1. GaN (gallium mononitride), Au interstitial, charge +2, spin 1/2, about Cs symmetry, nucleus: Ga with 4 N at 1.90 to 2.01 Å and 1 Ga at 2.73 Å, 5.69 Å from the atom with the most spin: DD-PBE0 on HSE06 geometries (remark: the sign means little, as η is near 1) ⁶⁹Ga quadrupole coupling constant -31.1 MHz